DFT results

r2SCAN+rVV10 predicts that a freestanding (010)-oriented monoclinic Hf₀.₅Zr₀.₅O₂ (P21/c) thin film with a thickness of 6 cation layers (Hf and Zr in alternate planes, at +1.5% biaxial strain, bare) (remark: not checked against measurements) has a cation Bader charge averaged over cation layer 1 on both sides (layer 1 = outermost) of 2.62 e, a cation Bader charge averaged over cation layer 2 on both sides (layer 1 = outermost) of 2.65 e and a cation Bader charge averaged over cation layer 3 on both sides (layer 1 = outermost) of 2.67 e. r2SCAN+rVV10 predicts that a freestanding (111)-oriented monoclinic ZrO₂ (P21/c) thin film with a thickness of 5 cation layers (with 4 × (O added as a peroxide) on each face per 49 Å² cell) (remark: not checked against measurements) has a cation Bader charge averaged over cation layer 1 on both sides (layer 1 = outermost) of 2.65 e, a cation Bader charge averaged over cation layer 2 on both sides (layer 1 = outermost) of 2.67 e and a cation Bader charge averaged over cation layer 3 on both sides (layer 1 = outermost) of 2.68 e.